DFT results

formula & space group & case & method & remark & result \\
\hline
LiNbO3-type lithium tantalate & - & Sc incorporated on the Li sublattice & r2SCAN meta-GGA & this charge state isn't settled & shortest Sc–O bond length, q = +1 2.06 angstrom; Δr(Sc) from the lattice site, q = +1 0.09 angstrom \\
uncovered (110) face of tungsten & - & C atom (in CH3Al; bonded to 3 H and Al) of the adsorbed product of the step AlMe2* → AlMe* + Me* (earlier: AlMe3 monomer dissociates at its bond to Me), adsorption density 0.88 nm⁻² & RPBE ΔSCF on r2SCAN+rVV10 geometries & its lab check passed, but had no case like this; the product may have lower forms; a charge-transfer final state, so the main line may lie higher & E$_B$(C 1s) (E$_F$ = 0, calibrated to one experimental line) 283.47 eV \\
BeTe (beryllium telluride) & F$\bar{4}$3m & under uniaxial tension along [100], all other stress components relaxed & r2SCAN meta-GGA & - & transverse strain ε$_⊥$ orthogonal to [010] and the load under an applied tensile strain of 1% -0.3 %; transverse strain ε$_⊥$ orthogonal to [010] and the load under an applied tensile strain of 2.5% -0.7 %; transverse strain ε$_⊥$ orthogonal to [010] and the load under an applied tensile strain of 5% -1.2 %; transverse strain ε$_⊥$ orthogonal to [010] and the load under an applied tensile strain of 7.5% -1.7 %; transverse strain ε$_⊥$ orthogonal to [010] and the load under an applied tensile strain of 10% -2.1 %; transverse strain ε$_⊥$ orthogonal to [010] and the load under an applied tensile strain of 12.5% -2.5 % \\
Pd$_2$Si (palladium silicide) & P$\bar{6}$2m & Cr incorporated on the Si sublattice, lowest of the nonequivalent sites, elemental-reference or zero-vacancy-energy bounds for the rich limits, equilibrium with other compounds disregarded & r2SCAN meta-GGA & not checked against measurements & defect formation energy of dissolved Cr, Pd-rich chemical potentials, bulk Cr reference -0.03 eV; defect formation energy of dissolved Cr, Si-rich chemical potentials, bulk Cr reference 2.05 eV \\